With PBE, we obtain for BaPbHfSnO6 in I-4 a m_e* of 0.41 m_e.

With PBE, we obtain for yttrium lutetium aluminum oxide (YLuAl2O6) in R32 a m_e* of 1.49 m_e.

With PBE+D3(BJ), we obtain for Sn3S2Se4 in R3 a m_e* of 0.29 m_e.

Calculations on scandium palladium platinum antimonide (Sc2PdPtSb2) in P-4m2 with r2SCAN yield a m_e* of 0.83 m_e.

With LAK, we obtain for a two-dimensional crystal of indium bromide (InBr3) in C2/m (2 monolayers) (remark: doubtful) a m_e* of 0.52 m_e.

With LDA, we obtain for scandium indium aluminum oxide (ScInAl2O6) in R3 a m_e* of 0.44 m_e.

With PBE, we obtain for GeHf2N4 in P21/m a m_e* of 0.43 m_e.

With PBEsol, we obtain for GaAl3SbAs3 in R3m a m_e* of 0.09 m_e.

With PBE, we obtain for lanthanum yttrium zirconium oxide (La3YZr4O14) in R-3m a m_e* of 0.86 m_e.

Calculations on indium scandium nitride (In2Sc5N7) in C2/m with BLYP yield a m_e* of 0.50 m_e.

With rev-vdW-DF2, we obtain for a sheet of Cd3Br4Cl2 in P-1 (1 layer) a m_e* of 0.39 m_e.

Calculations on Na6AgAuO2 in Fm-3m with r2SCAN yield a m_e* of 0.24 m_e.